Computed values

r2SCAN gives Ti6BP2 (No. 189) a volume of 14.0 Å³ per atom.